Simulation summary

formula; space group; case; method; calculated VBM–CBM gap [eV]
WN₂ (tungsten dinitride); P6₄22; (10-11) surface, slab thickness = 7.9 Å; GGA-PBEsol; 0.5
SrMg₅In₆(010); Cmmm; slab thickness = 7.1 Å; HSE06 hybrid DFT; 0.0